Sc$_{2}$Cu$_{2}$In [P4/mbm], $\mathrm{Pt_{Cu}}$ defect, substituted fraction x = 1/12 by MS-PBEl → density of states within about 0.4 eV of the Fermi energy 0.627 states/eV per atom
Co$_{2}$Ni$_{3}$Cu$_{2}$ [I4mm] by r2SCAN+rVV10 → density of states within about 0.4 eV of the Fermi energy 0.784 states/eV per atom, spin polarisation in the vicinity of the Fermi level -62.76 %, largest local spin magnetic moment μ$_{spin}$ 1.982 Bohr magnetons
YTiPt$_{6}$ [P4/mmm], $\mathrm{V_{Ti}}^{×}$ defect, simulation box of 32 atoms by MS-B86bl → density of states within about 0.4 eV of the Fermi energy 0.624 states/eV per atom
NpOs$_{2}$Si$_{2}$ [I4/mmm], $\mathrm{Pt_{Os}}$ defect, substituted fraction x = 1/10 by vdW-DF2 → density of states within about 0.4 eV of the Fermi energy 0.985 states/eV per atom, spin polarisation in the vicinity of the Fermi level 48.63 %, total magnetization of the cell 16.63 Bohr magnetons, largest local spin magnetic moment μ$_{spin}$ 3.421 Bohr magnetons
Cu$_{2}$FeSnS$_{4}$ [P-42m] by optPBE-vdW → density of states within about 0.4 eV of the Fermi energy 0.385 states/eV per atom, largest local spin magnetic moment μ$_{spin}$ 3.036 Bohr magnetons
AuSb [R-3m], $\mathrm{Sn_{Sb}}$ defect, substituted fraction x = 1/14 by vdW-DF → density of states within about 0.4 eV of the Fermi energy 0.441 states/eV per atom
La6AlBi [P4/mmm], neutral Bi vacancy, 32-atom cell by HSE06 → density of states within about 0.4 eV of the Fermi energy 1.074 states/eV per atom
Mg$_{2}$IrCuO$_{6}$ [R3] by mBEEF → density of states within about 0.4 eV of the Fermi energy 0.572 states/eV per atom
Ba$_{2}$Ir$_{2}$BSn$_{2}$ [C2/m], $\mathrm{Pb_{Sn}}$ defect, substituted fraction x = 1/8 by HISS → density of states within about 0.4 eV of the Fermi energy 0.287 states/eV per atom
Hf$_{2}$PtAl$_{2}$ [P4/mbm], $\mathrm{Pt_{i}}^{×}$ defect, simulation box of 40 atoms by optB88-vdW → density of states within about 0.4 eV of the Fermi energy 0.341 states/eV per atom
LaVO$_{3}$ [Pnma], $\mathrm{Br_{O}}$ defect (5-fold site), substituted fraction x = 1/24 by r2SCAN (remark: not the ground state) → density of states within about 0.4 eV of the Fermi energy 0.258 states/eV per atom, spin polarisation in the vicinity of the Fermi level 99.94 %, total magnetization of the cell 17 Bohr magnetons, largest local spin magnetic moment μ$_{spin}$ 1.821 Bohr magnetons
Hf$_{4}$NiPtSi$_{6}$ [Fmm2] by r2SCAN+rVV10 → density of states within about 0.4 eV of the Fermi energy 0.270 states/eV per atom
CaCuPtGe$_{2}$ [I-4m2], $\mathrm{Hf_{Ca}}$ defect, substituted fraction x = 1/5 by r2SCAN+D3(BJ)-ATM → density of states within about 0.4 eV of the Fermi energy 0.403 states/eV per atom
CsRu$_{2}$As$_{2}$ [I4/mmm] by r2SCAN → density of states within about 0.4 eV of the Fermi energy 0.698 states/eV per atom, arithmetic mean of the Voigt and Reuss shear moduli 25.69 GPa, VRH-averaged elastic modulus E 64.25 GPa, stiffness matrix element C11 77.17 GPa, stiffness matrix element C12 29.26 GPa, stiffness matrix element C13 31.73 GPa
CaScCu$_{2}$Ge$_{2}$ [P-3m1], $\mathrm{V_{Sc}}^{×}$ defect, simulation box of 24 atoms by r2SCAN+SOC → density of states within about 0.4 eV of the Fermi energy 0.339 states/eV per atom
TiAl$_{5}$ [Cmmm], $\mathrm{H_{i}}^{×}$ defect, simulation box of 36 atoms by HISS → density of states within about 0.4 eV of the Fermi energy 0.438 states/eV per atom
A15 V$_{3}$Ge, $\mathrm{Rh_{Ge}}$ defect, substituted fraction x = 1/8 by optPBE-vdW → density of states within about 0.4 eV of the Fermi energy 1.157 states/eV per atom
HfNi$_{2}$Si$_{2}$ [I4/mmm] by r2SCAN-L → density of states within about 0.4 eV of the Fermi energy 0.545 states/eV per atom
Pd$_{6}$AgBi [P4/mmm], $\mathrm{N_{i}}^{×}$ defect, simulation box of 32 atoms by r2SCAN+SOC (remark: doubtful: the average over energy may be far from the value at the Fermi level itself, and can even change the other way) → density of states within about 0.4 eV of the Fermi energy 0.632 states/eV per atom
ordered Ti$_{4}$Al$_{0.5}$Ga$_{2.5}$ [C2/m] by r2SCAN → density of states within about 0.4 eV of the Fermi energy 0.506 states/eV per atom, formation energy referenced to the P6/mmm phases of Ti$_{4}$Al$_{3}$ and Ti$_{4}$Ga$_{3}$ -5.625 meV/atom
Hf$_{5}$In$_{3}$ [P6$_{3}$/mcm], $\mathrm{V_{Hf}}^{×}$ defect (8-fold site), simulation box of 32 atoms by r2SCAN → density of states within about 0.4 eV of the Fermi energy 0.810 states/eV per atom
Hf$_{3}$TaS$_{4}$Se$_{4}$ [Cm], $\mathrm{V_{Se}}^{×}$ defect (site 1 of 4), simulation box of 24 atoms by SCAN+rVV10 → density of states within about 0.4 eV of the Fermi energy 0.348 states/eV per atom
Hf$_{2}$MoTi$_{2}$S$_{5}$Se$_{5}$ [Cm] by BEEF-vdW → density of states within about 0.4 eV of the Fermi energy 0.341 states/eV per atom, spin polarisation in the vicinity of the Fermi level 20.94 %, largest local spin magnetic moment μ$_{spin}$ 1.203 Bohr magnetons
Ta3AlC2 [P63/mmc], Mg substituting for Al, 12.5% Mg by HSE06 → density of states within about 0.4 eV of the Fermi energy 0.192 states/eV per atom
Sr$_{5}$Au$_{2}$Ga [Fmmm], $\mathrm{V_{Sr}}^{×}$ defect (9-fold site), simulation box of 32 atoms by HSE06 → density of states within about 0.4 eV of the Fermi energy 0.580 states/eV per atom
ScNi$_{4}$Ga [F-43m] by MN12-L → density of states within about 0.4 eV of the Fermi energy 0.683 states/eV per atom
NbTi3O8 [Pmm2], neutral Nb-on-Ti antisite (site 3 of 3), 24-atom cell by r2SCAN → density of states within about 0.4 eV of the Fermi energy 0.511 states/eV per atom
L12 Pt3Sn [Pm-3m] by r2SCAN+SOC → density of states within about 0.4 eV of the Fermi energy 0.324 states/eV per atom
Ba$_{2}$Pd$_{4}$SnSb$_{3}$ [P-4m2], $\mathrm{V_{Sb}}^{×}$ defect (4-fold site), simulation box of 30 atoms by HSE06 → density of states within about 0.4 eV of the Fermi energy 0.455 states/eV per atom
Hf$_{5}$Ge$_{3}$ [P6$_{3}$/mcm], $\mathrm{W_{Ge}}$ defect, substituted fraction x = 1/12 by BEEF-vdW → density of states within about 0.4 eV of the Fermi energy 0.585 states/eV per atom
MgCuIn$_{4}$ [I4/mcm], $\mathrm{Au_{Cu}}$ defect, substituted fraction x = 1/4 by r2SCAN+SOC → density of states within about 0.4 eV of the Fermi energy 0.277 states/eV per atom
Fe4Co2PdNi [P4mm] by LDA → density of states within about 0.4 eV of the Fermi energy 0.996 states/eV per atom, spin polarisation in the vicinity of the Fermi level -56.29 %, largest local spin magnetic moment μ$_{spin}$ 2.825 Bohr magnetons